Computed values

* YScAgCu [P4mm, tetragonal], (110)-oriented surface, 11.9 Å thick layer: HSEsol (remark: doubtful: it includes the strain energy of another functional's geometry) surface energy per unit area 1.24 J/m2